DFT results

Cd3 Mg2 Se4 Te1 in R3m was studied in r2SCAN+rVV10, where its harmonic mean of the directional hole effective masses equals 0.351 m_0.
Within DFT-PBEsol, Ba1 Ca1 Hf2 O6 in Amm2 (remark: doubtful) is found to have a harmonic mean of the directional hole effective masses of 1.750 m_0.